When the point defect Fᵢ in gallium nitride GaN (charge state 0, total spin 1/2, point group approx. Cs) is calculated with HSE06 (remark: this charge is never the stable one), the total spin-up minus spin-down population of the F atoms is 0.07 electrons, the total spin-up minus spin-down population of the Ga atoms is -0.01 electrons and the total spin-up minus spin-down population of the N atoms is 0.94 electrons.

When the F_O–Mg_Si center in α-quartz SiO₂ (0 charge state, S = 1/2, symmetry close to C1) is calculated with HSE06 (remark: HSE06, which gave the structure, may spread the hole too far), the total spin-up minus spin-down population of the F atoms is 0.00 electrons, the total spin-up minus spin-down population of the Mg atoms is -0.01 electrons, the total spin-up minus spin-down population of the O atoms is 1.01 electrons and the total spin-up minus spin-down population of the Si atoms is -0.01 electrons.